First-principles data

OsTi15S32 (space group C2/m, no. 12) was studied in r2SCANh, where its D_calc equals 3.42 g/cm³ and its E_hull (compound itself excluded from the hull) equals 47 meV/atom.
Within r2SCAN+rVV10, Ir3NiB3 (space group R-3, no. 148) is found to have a D_calc of 14.58 g/cm³, an E_hull (compound itself excluded from the hull) of 56 meV/atom, a cohesive energy of 6.86 eV atom⁻¹ and an electronic DOS g(EF) of 0.37 per eV per atom.
Within r2SCAN+rVV10, PdIn32As7P24 (space group Cm) is found to have a D_calc of 5.02 g/cm³, an E_hull (compound itself excluded from the hull) of 46 meV/atom, a cohesive energy of 3.37 eV atom⁻¹ and an electronic DOS g(EF) of 0.12 per eV per atom.
Within DFT-r2SCAN, HfMnGe (space group P-62m) is found to have a D_calc of 10.24 g/cm³, an E_hull (compound itself excluded from the hull) of -130 meV/atom, a cohesive energy of 5.15 eV atom⁻¹ and an electronic DOS g(EF) of 0.39 per eV per atom.
Within r2SCAN+rVV10, B2 InY (space group Pm-3m, no. 221) is found to have a D_calc of 6.49 g/cm³, an E_hull (compound itself excluded from the hull) of 8 meV/atom, a cohesive energy of 4.11 eV atom⁻¹ and an electronic DOS g(EF) of 0.45 per eV per atom.
Hg2MgTe3 (space group Cc, no. 9) was studied in r2SCAN+rVV10, where its D_calc equals 6.53 g/cm³, its E_hull (compound itself excluded from the hull) equals 14 meV/atom and its cohesive energy equals 2.24 eV atom⁻¹.
TaCrPt2O8 (space group Immm, no. 71) was studied in r2SCAN+U, where its D_calc equals 9.52 g/cm³ and its E_hull (compound itself excluded from the hull) equals 19 meV/atom.
Within DFT-HSE06, Al3Ga28SbO48 (space group P1, no. 1) is found to have a D_calc of 5.73 g/cm³.
Ga8CoSc2 (space group P4/mmm, no. 123) was studied in DFT-r2SCAN, where its D_calc equals 6.59 g/cm³, its E_hull (compound itself excluded from the hull) equals -3 meV/atom, its cohesive energy equals 3.69 eV atom⁻¹ and its electronic DOS g(EF) equals 0.33 per eV per atom.
Experimentally, ZrBaO3 (Pm-3m) has a density of 6.26 g/cm³ (pycnometry). Within DFT-r2SCAN, cubic perovskite ZrBaO3 is found to have a D_calc of 6.18 g/cm³ and a cohesive energy of 6.85 eV atom⁻¹.
WCsN2 (space group Fd-3m, no. 227) was studied in DFT-r2SCAN, where its D_calc equals 6.91 g/cm³, its E_hull (compound itself excluded from the hull) equals 31 meV/atom, its cohesive energy equals 5.16 eV atom⁻¹ and its electronic DOS g(EF) equals 0.37 per eV per atom.
Within r2SCAN+rVV10, Cs2AgAl3F12 (space group R-3m) is found to have a D_calc of 4.38 g/cm³, an E_hull (compound itself excluded from the hull) of -18 meV/atom and a cohesive energy of 4.95 eV atom⁻¹.
La2SiAs (space group Cmcm, no. 63) was studied in r2SCAN+rVV10, where its D_calc equals 5.63 g/cm³, its E_hull (compound itself excluded from the hull) equals 37 meV/atom, its cohesive energy equals 5.38 eV atom⁻¹ and its electronic DOS g(EF) equals 0.45 per eV per atom.
TaCu2 (space group P6/mmm) was studied in DFT-r2SCAN, where its D_calc equals 12.65 g/cm³, its E_hull (compound itself excluded from the hull) equals 30 meV/atom, its cohesive energy equals 5.22 eV atom⁻¹ and its electronic DOS g(EF) equals 0.30 per eV per atom.
Within DFT-r2SCAN, Cu2V (space group P4/nmm, no. 129) is found to have a D_calc of 8.18 g/cm³, an E_hull (compound itself excluded from the hull) of 10 meV/atom, a cohesive energy of 4.14 eV atom⁻¹ and an electronic DOS g(EF) of 0.42 per eV per atom.
Within r2SCAN+rVV10, Sn4RhCd3Cu8Te8Se8 (space group Imm2, no. 44) is found to have a D_calc of 6.06 g/cm³, an E_hull (compound itself excluded from the hull) of 85 meV/atom, a cohesive energy of 3.35 eV atom⁻¹ and an electronic DOS g(EF) of 0.11 per eV per atom.